1. 4H-silicon carbide (P63mc), substitutional Ir on the Si site (Ir_{Si}), 4H host, defect with net charge +1 on the hexagonal silicon lattice site: HSE (remark: from a small supercell, whose images affect the defect strongly) Ir-C bond length (3 nearest C atoms) 1.97 Å, Ir–C stretching force constant for the 3 nearest C neighbors 13.0 eV/Å², 4th shortest Ir–C interatomic distance 2.00 Å, bond-stretching force constant k between Ir and its 4th closest C atom 12.7 eV/Å²